Calculations on rhombohedral AlZnAsSe (R3m) with the RPA on the rivals' mixture (on r2SCAN's orbitals) yield an energy above the mixture of competing phases (RPA) of 5 meV per atom.
With the RPA on the rivals' mixture (on r2SCAN's orbitals), we obtain for MnCo4Ge6 (I-42m) an energy above the mixture of competing phases (RPA) of 5 meV per atom.
Calculations on monoclinic Hf6CN5 (C2/m) with the RPA on the rivals' mixture (on r2SCAN's orbitals) yield an energy above the mixture of competing phases (RPA) of 7 meV per atom.
With the RPA on the rivals' mixture (on r2SCAN's orbitals), we obtain for rhombohedral MgZr2N (magnesium zirconium nitride) (R-3m) an energy above the mixture of competing phases (RPA) of 66 meV per atom.
With the RPA on the rivals' mixture (on r2SCAN's orbitals), we obtain for Zr3SnO8 (P2) an energy above the mixture of competing phases (RPA) of 44 meV per atom.
Calculations on MgCl6 (P-1) with the RPA on the rivals' mixture (on r2SCAN's orbitals) yield an energy above the mixture of competing phases (RPA) of 60 meV per atom.
Calculations on monoclinic titanium(IV) carbonate (P21/c) with the RPA on the rivals' mixture (on r2SCAN's orbitals) yield an energy above the mixture of competing phases (RPA) of 115 meV per atom.